DFT results

With r2SCAN+rVV10, we obtain for KIn₃S₅ [R32] a shear elastic modulus of 13 GPa and a Young's modulus of 32 GPa. With r2SCAN+rVV10, we obtain for Sb₃AsS₆ [Pmc2₁] a bulk modulus of 28 GPa. Calculations on a (112̄0) slab of YAH (YAlO₃) with r2SCAN meta-GGA yield a γ_surf of 1.09 J/m^2. With Boltzmann equation in PET-MAD, on a structure that the potential relaxed and DFT didn't, we obtain for KVTeO₆ [Cc] (temperature: 300) an orientationally averaged κ_ph at T = 300 K from the BTE with MLIP force constants of 1.38 W/(m·K), a lattice thermal conductivity (LTC) along the highest-LTC direction, MLFF-based BTE, 300 K of 1.49 W/(m·K), a min. principal κ_L (300 K, BTE, MLIP) of 1.25 W/(m·K), a lattice thermal conductivity anisotropy ratio κ_max/κ_min at 300 K (BTE, machine-learned potential) of 1.19, a mean lattice contribution to the thermal conductivity at 300 K with all elements monoisotopic (Boltzmann equation, machine-learnt potential) of 1.38 W/(m·K) and a mean relative phonon linewidth at 300 K (BTE, machine-learning potential) of 4.68 %. With r2SCAN meta-GGA, we obtain for Cs3CdBiTe [Pmc21] a net magnetization of 0.00 μ_B/atom. Calculations on SrPbCu₄O₄ [P2₁/c] with r2SCAN+U yield a formation enthalpy of -1.21 eV per atom. Calculations on the (010) surface of BaZnCl2F2 [Cmc21] with r2SCAN meta-GGA yield a γ_surf of 0.21 J/m^2. With r2SCAN+rVV10, we obtain for In₂SbTe [R3̄m] a formation enthalpy of -0.25 eV per atom. With r2SCAN meta-GGA, we obtain for ZrNbN₂ [I4₁/amd] an average volume per atom of 11.4 Å3/atom. With linear response in PBEsol, we obtain for LiC₅ [Cmmm] a λ_e-ph of 0.35. With DD-r2SCANH with spin-orbit coupling, we obtain for PbBrF [P4/nmm] a bandgap difference (lowest direct − fundamental, DD-r2SCANH) of 0.00 eV. Calculations on Mg₃BiN [P6₃/mmc] with r2SCAN meta-GGA yield a shear elastic modulus of 48 GPa and a Young's modulus of 118 GPa.